With DFT (r2SCAN), we obtain for WSeCl3(20-3) (C2/m, no. 12) a surface energy of 0.0 J/m². With DFT (r2SCAN), we obtain for the (001) surface of Fe3Zn5 (P4/mmm) (remark: perhaps lowered by a distortion) a surface energy of 1.0 J/m². With DFT (r2SCAN), we obtain for CaBi2(150) (Cmcm, no. 63) a surface energy of 0.5 J/m². With DFT (r2SCAN), we obtain for LuZnAsO(101) (P4/nmm, no. 129) a surface energy of 0.9 J/m². With r²SCAN+rVV10, we obtain for ordered Hf0.5Ti0.5N(210) (P4/mmm, no. 123) a surface energy of 2.4 J/m². With DFT (r2SCAN), we obtain for Nb6AlSn(100) (Pm-3, no. 200) a surface energy of 2.1 J/m². Calculations on MgPd2(010) (Pnma, no. 62) with DFT (r2SCAN) yield a surface energy of 1.4 J/m². Calculations on the (010) surface of PbZrO3 (Amm2) with DFT (r2SCAN) yield a surface energy of 1.2 J/m². Calculations on LiIn5O8(311) (F-43m, no. 216) with DFT (r2SCAN) (remark: may be polar) yield a surface energy of 1.2 J/m². With DFT (r2SCAN), we obtain for Y3InN(210) (Pm-3m, no. 221) a surface energy of 1.5 J/m². With DFT (r2SCAN), we obtain for Rh(211) (Pm-3m, no. 221) (remark: perhaps lowered by a distortion) a surface energy of 0.5 J/m². Calculations on the (20-1) surface plane of Bi2O2(SO3) (P1, no. 1) with DFT (r2SCAN) yield a surface energy of 0.4 J/m². Calculations on BaNd2ZnS5(112) (I4/mcm, no. 140) with DFT (r2SCAN) (remark: may be polar) yield a surface energy of 0.8 J/m². Calculations on ThWB4(110) (Cmmm, no. 65) with DFT (r2SCAN) yield a surface energy of 2.2 J/m². Calculations on the (100) surface of FeAsTe (P21/c) (no spin) with DFT (r2SCAN) yield a surface energy of 0.8 J/m². Calculations on SrPbGeO4(110) (P212121, no. 19) with DFT (r2SCAN) (remark: perhaps lowered by a distortion) yield a surface energy of 0.8 J/m².